crystal  symmetry  system  theory  result
cubic zirconium rhodium arsenide (ZrRhAs)  F-43m, cubic  (110)-oriented surface, 6.4 Å thick  WC  calculated electronic band gap 0.00 eV
Cd5SSeTe3  Cm  -  r2SCAN+SOC  calculated electronic band gap 0.68 eV
cubic scandium zirconium sulfide (Sc6ZrS8)  Fm-3m, cubic  neutral missing Sc atom, 30-atom supercell  r2SCAN+SOC  electronic DOS in a window of about ±0.4 eV centered on the Fermi energy 0.448 states/eV per atom
monoclinic Ag2HgGeSeTe3  Cm, monoclinic  (010)-oriented surface, 4.4 Å thick  DFT-HSE06  electron affinity 3.73 eV